Simulation summary

* Ca10VO4(PO4)5F2 (Pm): r²SCAN r2SCAN gap without the coupling 4.29 eV
* IrRhW₂ (Pmmm, no. 47): r²SCAN formation energy -0.23 eV per atom
* MnCs₂Te₂ (Ibam, no. 72): r2SCAN+rVV10 electron mass (along c) 0.73 m_e, electron mass (along b) 1.4 m_e, electron mass (along a) 1.8 m_e
* Ni₁₂U₂P₇ (P6̄, no. 174): r²SCAN formation energy -0.71 eV per atom
* RuNb₂B₂ (P4/mnc, no. 128): r²SCAN states at the Fermi level 0.54 per eV per atom
* AuAgPdY (F4̄3m, no. 216), 197Au Mössbauer spectrum: r²SCAN quadrupole splitting (Au) 0.00 mm/s
* YIr2GaB (Cmcm): r²SCAN mean Bader charge (Y) 1.87 e, mean Bader charge (Ir) -1.26 e, mean Bader charge (Ga) 0.42 e, mean Bader charge (B) 0.23 e
* InFeCu₂Te₄ (I4̄, no. 82): r2SCAN+rVV10 electrons per atom (filled shells, In 5p) 1.8, electrons per atom (filled shells, Te 5s) 1.8, band centre from the valence band top (filled shells, Te 5s) -11.63 eV, electrons per atom (filled shells, Te 5p) 4.6, band centre from the valence band top (filled shells, Te 5p) -3.19 eV